DFT results

With PBEsol on HSE06 geometries, we obtain for F on O's site next to N on O's site in HfO2 in Pca21 (charge -1, spin 1/2, on the O site with 3 Hf at a mean 2.10 Å and the O site with 4 Hf at a mean 2.18 Å, about C1 symmetry) (remark: this charge is never the stable one; the electron may be partly the host's own) a total spin population on the F atoms of 0.01 electrons, a total spin population on the Hf atoms of 0.64 electrons, a total spin population on the N atoms of 0.00 electrons and a total spin population on the O atoms of 0.35 electrons.